HgTeSe2, S substituting for Se in a sheet, 1 in 24 / LDA / ionization potential: 5.53 eV
orthorhombic Na₄TlI₅ (Immm), (100) surface plane, 9.1 Å film / mTASK / ionization potential: 5.38 eV
Ca2MnO4 (Pbam), (010) surface, 13.9 Å film / r2SCAN / ionization potential: 4.53 eV
trigonal Lu₂O₂Se (P3̄m1), (112̄0) surface plane, 7.4 Å film / r2SCAN / ionization potential: 4.67 eV